According to r2SCAN on HSE06 geometries, an interstitial Cr atom in Si (silicon) (charge +1, spin 5/2, about Td symmetry, nucleus: Si with 4 Si at 2.33 to 2.35 Å, 4.8 Å from the atom with the most spin, mean of 4 alike) (remark: the isotropic part lacks core polarization) has an isotropic HFCC of ²⁹Si of -3.69 MHz and an A_dip(²⁹Si) (A∥ = A_iso + 2A_dip) of -0.27 MHz.